{"compound": "KCaBiI6", "space_group": "P312", "system": "+1.6% isotropic strain within the (0001) plane", "method": "r²SCAN", "calculated E_gap [eV]": 3.18}
{"compound": "OsHCl6", "space_group": "C2/m", "system": "at 2 GPa", "method": "B1WC", "calculated E_gap [eV]": 1.55}
{"compound": "AuTi2As3", "space_group": "P-4m2", "method": "LDA", "calculated E_gap [eV]": 0.00}
{"compound": "ordered K1.5Na0.5S", "space_group": "P-4m2", "method": "HSEsol", "calculated E_gap [eV]": 3.10}